First-principles data

Pd2Si in Fm-3m, (111) surface, 13.1 Å film | HISS | DOS near E_F (about ±0.2 eV): 0.372 states/eV per atom